Calculated properties

HSE06@PBE predicts that a (010)-oriented surface of lithium aluminum gallium oxide Li3Al2GaO6 [C2/m, No. 12] (8.5 Å thick film) has a calculated lowest direct band-gap energy E_dir of 5.121 eV.
HSE06@PBE predicts that the (100) surface of CaLaAlO4 [I4mm] (7.4 Å film) has a calculated lowest direct band-gap energy E_dir of 4.675 eV.